First-principles data

Crystal, Space group, Case, Method, E_form [eV/atom]
orthorhombic CaSb₂Se₃S, Pnma, ISPIN = 1, r2SCAN+rVV10, -0.85